DFT results

Q: What does r²SCAN+rVV10 give for a free-standing (-101) film of 8 cation layers cut from monoclinic (P21/c) Hf0.5Zr0.5O2 (Hf and Zr in alternate planes, with 3 H2O taken up on each face per 35 Å² cell) (remark: this method missed its lab check)?
A: The surface energy (mean of both faces, relative to the crystal and free H2O at 0 K) is -0.27 J/m2 and the energy change from the bare film (per H2O taken up, negative if favorable) is -1.455 eV.

Q: What does one-shot HSE06 on r²SCAN+rVV10 orbitals and geometries give for a freestanding (1̄11)-oriented monoclinic ZrO₂ (P21/c) thin film with a thickness of 5 cation layers (at +1.5% biaxial strain, bare) (remark: not checked against measurements)?
A: The surface energy (mean of both faces, relative to the equally strained crystal) is 1.11 J/m2, the energy relative to the bulk monoclinic (P21/c) phase without strain is 335.8 meV per cation and the energy of the equally strained crystal that it was cut from relative to the bulk monoclinic (P21/c) phase without strain is 18.5 meV per cation.